crystal; system; theory; remark; result
non-crystalline In–Ga–Zn oxide with [In]:[Ga]:[Zn] = 1:1:4; "Zn atom (with a share of the trapped electrons; neighbours O at 2.04, 2.07 and 2.11 Å; nearest metal Zn at 2.67 Å; 1.57 Å from the defect) at an O vacancy holding one H (charge -1; as H on metal; the missing O was bonded to 1 Ga and 2 Zn; nearest metals Zn at 1.6 Å, Zn at 1.7 Å, Zn at 2.1 Å, Zn at 2.2 Å and Zn at 3.3 Å)"; r2SCAN; "such values missed their lab check; a learned potential made the glass; it may ionize in a larger cell; metals trap two of the electrons, and in HSE06 such forms are almost never as stable as charge +1; includes a lasting rearrangement of the glass"; "⁶⁷Zn quadrupole coupling C_Q (eQV_zz/h) -11.5 MHz; electric field gradient asymmetry parameter 0.81"
elementary step Rh(CH2CHCH)(CO)2* → Rh(CO)2* + CH2CHCH* on RhAl(110) with mixed Al/Rh termination; -; optB88-vdW//rev-vdW-DF2; this method puts whole depositions too far uphill; reaction energy with each species adsorbed separately 0.20 eV
substrate-free Hf0.5Zr0.5O2 film with a thickness of 5 cation layers, cut parallel to the (111) plane of the polar Pca21 crystal; c-axis polarization, alternating hafnium and zirconium planes, H2O uptake of 4 per 45 Å² per side; r²SCAN+rVV10; "this method missed its lab check; includes the effect of the field from its faces' net charge"; binding energy per adsorbed H2O relative to the pristine film (negative for favorable binding) -1.302 eV
amorphous-phase In2O3; "In atom (bonded to 5 O; 3.97 Å from the defect) at an O vacancy holding one H (charge +1; as H on metal; the missing O was bonded to 3 In; nearest metals In at 2.1 Å, In at 2.3 Å, In at 3.1 Å, In at 3.7 Å and In at 3.9 Å)"; r2SCAN; "such values missed their lab check, which had only other elements; a learned potential made the glass; includes a lasting rearrangement of the glass"; "indium-115 quadrupolar coupling C_Q 286 MHz; electric field gradient asymmetry parameter 0.87"
an O vacancy in amorphous In-Ga-Zn oxide (In:Ga:Zn = 5:1:3); mean over samples; r²SCAN + transition-state theory; "a learned potential made the glass; not checked against measurements"; "log₁₀(D / cm² s⁻¹) at 100 °C for EF = E_CBM, including trapping at q = 0 -19.7; log₁₀(D / cm² s⁻¹) at 200 °C for EF = E_CBM, including trapping at q = 0 -15.9; log₁₀(D / cm² s⁻¹) at 300 °C for EF = E_CBM, including trapping at q = 0 -13.4; log₁₀(D / cm² s⁻¹) at 400 °C for EF = E_CBM, including trapping at q = 0 -11.7"
Si(111) with every top Si atom bearing a single H; etch step (*Si)GeHF2 → *SiF + GeHF(g) (GeHF leaving), surface area of 1.15 nm² per cell; r²SCAN+rVV10; this method missed its lab check on barriers; barrier height 1.30 eV
gaseous SiCl2Br2; name: dibromodichlorosilane; ωB97X-D3(BJ); -; "ZPE correction 0.177 eV; harmonic wavenumber of the lowest-frequency vibration 107 1/cm; highest harmonic vibrational frequency 629 1/cm"
a-Al2O3 (7.2 OH/nm²); "reaction [C4H10Si]H* + MoCl5 → [C4H10Si]MoCl4* + HCl at a full inhibitor layer of butylsilane (bound by SiH3(nBu) + H* → SiC4H11* + H2; 2.7 per nm²), less one molecule per cell,, 10 Pa gas pressure, 1.11 nm² cell"; transition-state theory on HSE06-D3(BJ)//r²SCAN+rVV10; "not checked against measurements; one patch of a glass that a learned potential made; the slab has a lower form; with estimated vibrations"; "log10 of the net turnover frequency in s⁻¹ at 250 °C, neglecting competing reactions 3.1; log10 of the net turnover frequency in s⁻¹ at 400 °C, neglecting competing reactions 2.4; log10 of the net turnover frequency in s⁻¹ at 550 °C, neglecting competing reactions 1.9"
HCl bound to hydroxylated monoclinic HfO2(001), areal density of bridging OH 7.6/nm²; coverage 0.95 per nm², reacted: split into Cl (on Hf) and H (on O), 1 Cl-H bond opened; rev-vdW-DF2//r²SCAN+rVV10; "not checked against measurements; other products may be lower"; E_ads for reactive adsorption from the gas phase (negative if exothermic) -1.35 eV
aqueous [Cd(NH2OH)2(H2O)5]²⁺ ion; "distorted pentagonal bipyramidal, singlet, ligand bound by 1 O on N and 1 amine N, protonated at O on N and amine N; ligand, in any protonation state: hydroxylamine"; B3LYP-D4/C-PCM with no outer waters; -; "cadmium–amine nitrogen bond length 2.326 Å; bond length from Cd to the ligand's O on N 2.464 Å; shortest bond distance between cadmium and an aqua ligand 2.328 Å; longest Cd–O(H2O) bond 2.521 Å"
the reaction Ru(cymene)(tmm)(g) + 14 NH3(g) → Ru(s) + 14 HCN(g) + 24 H2(g); cymene: p-cymene, tmm: trimethylenemethane; rev-vdW-DF2; this method missed its lab check, putting depositions too far uphill; "electronic contribution to the reaction energy 30.58 eV; ΔG_rxn (200 °C, each gas at 1 bar) 10.32 eV; ΔG_rxn (300 °C, each gas at 1 bar) 7.25 eV; ΔG_rxn (400 °C, each gas at 1 bar) 4.12 eV"
uncovered (110) face of tungsten; "F atom (in F4Mo; bonded to Mo, and to W of the surface; one of 3 alike) of reacted MoF6 (split into F4Mo (on W) and 2 × F (on W)), coverage 0.88 × 10¹⁴ cm⁻²"; PBEsol ΔSCF on r²SCAN+rVV10 geometries; "its lab check passed, but had no case like this; other products may be lower"; F 1s XPS peak position on a Fermi-referenced binding-energy scale calibrated with one measured line 684.67 eV